Calculations on CoNi<sub>3</sub>Si<sub>8</sub> in Pmmm, #47 (at p = 15 GPa) with GGA-PBEsol yield an a of 3.702 Å, a b lattice parameter of 5.195 Å, a unit-cell edge length c of 7.408 Å, a theoretical density of 5.358 g/cm3, a mean nearest-neighbour distance of 2.248 Å and a d<sub>min</sub>(Co–first shell) of 2.239 Å.

Calculations on Hf<sub>3</sub>Al<sub>3</sub>C<sub>5</sub> in P6<sub>3</sub>/mmc, #194 (at p = 4 GPa) with GGA-PBE yield a relative volume change of -1.885 %.

With SevenNet-0 (machine-learned potential), we obtain for Zr<sub>3</sub>Sc<sub>5</sub>Si<sub>8</sub> in C2, #5 an atomic volume of 18.0 Å^3/atom.

Calculations on HfZrNb2O8 in Pm with GGA-PBEsol yield an atomic volume of 10.9 Å^3/atom.